Computed values

PdGa3Sn (P21/m), (010) surface, 7.8 Å thin film
functional: HSE06
remark: doubtful: it includes the strain energy of another functional's geometry
surface energy: 0.72 J m-2

HfVGa (Imma)
functional: optB88-vdW
DOS within ~0.4 eV of EF: 0.915 states/eV per atom

CdMgZn4O6 (Cm)
functional: LDA
direction-averaged hole mass mh (harmonic mean): 0.467 m_0

LiLa2FeO6 (R-3), Y substituting for La, 1 in 8
functional: MS0
remark: not the ground state; doubtful: it includes the strain energy of another functional's geometry
substitutional energy: 0.31 eV

WVS2Se2 (P3m1)
functional: r2SCAN+D3(BJ)
DOS within ~0.4 eV of EF: 0.204 states/eV per atom
spin polarization around the Fermi energy: -33.69 %
maximum spin magnetic moment on a single atom: 0.991 Bohr magnetons

VCr2Mn (F-43m)
functional: PBEsol
formation energy: -0.12 eV/atom

B5N4P (I-4), (100) surface, 6.0 Å film
functional: PBEsol
surface energy: 2.92 J m-2

Ta2Al (I4/mcm), (101) surface, 9.9 Å thin film
functional: PBEsol
surface energy: 2.55 J m-2